Simulation summary

optB88-vdW gives a (010)-cut slab of SrSn2Se3 (thickness ≈ 11 Å, indices referred to the ordered cell) an ionization potential (IP) of 4.6 eV.